Computed values

GdCd2 (space group P6/mmm) | r2SCAN | unscreened Drude plasma energy: 4.27 eV | minimum Drude plasma frequency over polarization directions: 3.79 eV | energy of the lowest-lying plasmon: 11.23 eV | plasmonic figure of merit −ε′/ε″ at 633 nm: 0.44 | solar absorptance at zero transmittance: 43 % | luminous transmittance T_lum for a 10 nm thin film: 35 %